Computed values

Crystal  Symmetry  Theory  Result  observed
rutile hafnium(IV) oxide  -  PBE0  calculated smallest direct gap 6.42 eV; calculated E<sub>g</sub> (with SOC) 6.42 eV; crystal density 9.26 g/cm3; energy relative to the most stable decomposition products 34 meV per atom  HfO2 (phase not stated): smallest direct gap = 5.9 eV, band gap = 5.8 eV, density = 10.2 g/cm³
InAgP<sub>4</sub>S<sub>6</sub>  P3  DFT-HSE06  calculated smallest direct gap 2.58 eV  -